{"compound": "Mn₅Sc₃Ti₄O₁₆", "space_group": "P2/m, no. 10", "method": "DFT (r2SCAN)", "E_form [eV per atom]": -2.92}
{"compound": "BiAuS2", "space_group": "P3121", "method": "r2SCAN+rVV10", "E_form [eV per atom]": -0.25}
{"compound": "LiZnIn₇Te₈", "space_group": "R3m, no. 160", "method": "r2SCAN+rVV10", "E_form [eV per atom]": -0.48}
{"compound": "Be₂C", "space_group": "Fm3̄m, no. 225", "method": "r2SCAN+rVV10", "E_form [eV per atom]": -0.28, "experimental value": "formation enthalpy -117.2 kJ/mol (298 K)"}
{"compound": "Cu₁₅TaNb₄S₂₀", "space_group": "P4̄2m, no. 111", "method": "DFT (r2SCAN)", "E_form [eV per atom]": -0.72}
{"compound": "Ge", "space_group": "C2/m, no. 12", "method": "r2SCAN+rVV10", "E_form [eV per atom]": 0.05}
{"compound": "PbSbF₇", "space_group": "P1̄, no. 2", "method": "DFT (r2SCAN)", "E_form [eV per atom]": -2.57}
{"compound": "Mo₂SiO₆", "space_group": "Pbcn, no. 60", "system": "NM calculation", "method": "DFT (r2SCAN)", "E_form [eV per atom]": -2.31}
{"compound": "TiCoIr₆", "space_group": "Fm3̄m, no. 225", "method": "DFT (r2SCAN)", "E_form [eV per atom]": -0.34}
{"compound": "SrCr₃O₄", "space_group": "Pm3̄n, no. 223", "method": "DFT (r2SCAN)", "E_form [eV per atom]": -2.19}
{"compound": "Ba₃Te₂O₇", "space_group": "C2/c, no. 15", "method": "DFT (r2SCAN)", "E_form [eV per atom]": -2.17}
{"compound": "AgInV₂O₇", "space_group": "C2, no. 5", "method": "hybrid DFT (HSE06)", "E_form [eV per atom]": -1.97}
{"compound": "In₄Se₅", "space_group": "Pbcm, no. 57", "method": "r2SCAN+rVV10", "E_form [eV per atom]": -0.61}
{"compound": "ZrAs₂", "space_group": "Pnma, no. 62", "method": "DFT-PBEsol", "E_form [eV per atom]": -0.93}
{"compound": "Co₁₅Pt₅Cu₃Ga", "space_group": "P3̄m1, no. 164", "method": "DFT (r2SCAN)", "E_form [eV per atom]": -0.10}
{"compound": "EuBi₁₇Sb₆Se₃₅Br", "space_group": "Pm, no. 6", "method": "r2SCAN+rVV10", "E_form [eV per atom]": -0.45}
{"compound": "K₂Ba", "space_group": "P6₃/mmc, no. 194", "method": "r2SCAN+rVV10", "E_form [eV per atom]": 0.05}
{"compound": "RhIn", "space_group": "P4/mmm", "method": "DFT (r2SCAN)", "E_form [eV per atom]": -0.52}
{"compound": "Zn₂SiO₄-II", "method": "r2SCAN+rVV10", "E_form [eV per atom]": -2.28, "experimental value": "Zn2SiO4 (R-3): formation enthalpy -1636.7 kJ/mol, or -2.4233 eV/atom (298 K)"}
{"compound": "VMnP", "space_group": "P-62m", "method": "r2SCAN+rVV10", "E_form [eV per atom]": -0.77}
{"compound": "CsNa₂Th₄Mg₆P₆N₄F", "space_group": "I4/mmm, no. 139", "method": "r2SCAN+rVV10", "E_form [eV per atom]": -1.43}
{"compound": "Mn₇Al₁₇O₃₂", "space_group": "P4̄3m, no. 215", "method": "DFT (r2SCAN)", "E_form [eV per atom]": -2.93}
{"compound": "Cs₃Li₂AlAs₂Te", "space_group": "Cmme, no. 67", "method": "r2SCAN+rVV10", "E_form [eV per atom]": -0.94}
{"compound": "TaTe₂", "space_group": "R3m, no. 160", "method": "r2SCAN+D4", "E_form [eV per atom]": -0.41}
{"compound": "Mo₆Os₇Ir₂N₃", "space_group": "P6̄2m, no. 189", "method": "DFT (r2SCAN)", "E_form [eV per atom]": -0.25}
{"compound": "TlGa₂₆As₂₇", "space_group": "F4̄3m, no. 216", "method": "r2SCANh", "E_form [eV per atom]": -0.46}
{"compound": "MgVRuIr", "space_group": "Pmma, no. 51", "method": "DFT (r2SCAN)", "E_form [eV per atom]": -0.44}
{"compound": "CsScO(CN2)", "space_group": "P4/nmm", "method": "r2SCAN+rVV10", "E_form [eV per atom]": -1.50}
{"compound": "In12GeSi12Se35", "space_group": "Cm", "method": "r2SCAN+rVV10", "E_form [eV per atom]": -0.57}
{"compound": "MoB₂O₆", "space_group": "Pmn2₁, no. 31", "method": "hybrid DFT (HSE06)", "E_form [eV per atom]": -2.18}
{"compound": "B5C6N5", "space_group": "Cc", "method": "DFT (r2SCAN)", "E_form [eV per atom]": -0.82}
{"compound": "LiBa₂BiSe", "space_group": "P6₃/mmc, no. 194", "method": "r2SCAN+rVV10", "E_form [eV per atom]": -1.56}